DFT results

1. baddeleyite-type HfO2, carbon-lanthanum pair (CO–LaHf), 4-coordinate O site, mean O–Hf bond length 2.20 Å, spin-only moments 0 μB (charge -1) and 1 μB (charge -2), charge -2 in a higher-lying local minimum: HISS (remark: a lower electronic state was found; from an extrapolated curve; such barriers missed their lab check, and real ones can be far lower) classical barrier to electron trapping by the defect in charge state -1, from configuration-coordinate curves 0.12 eV, Marcus barrier for electron capture in charge state -1 0.03 eV
2. a-In-Ga-O (cation ratio In:Ga = 2:1), In atom (bonded to 6 O; to 4 O without the defect; 2.80 Å from the defect) at interstitial H (charge +1; as a hydroxyl; nearest metals In at 2.6 Å, In at 2.8 Å, In at 2.8 Å, Ga at 3.3 Å and In at 3.6 Å): DFT-r2SCAN (remark: not checked against measurements; a learned potential made the glass; without the cell's charged background, about 0.2 eV higher per unit of positive charge; with the core hole its sign may differ) initial-state ΔBE(In 1s) vs. the In mean in the defect-free film -0.06 eV, initial-state In 1s core-level binding energy shift relative to the same atom in the defect-free structure -0.14 eV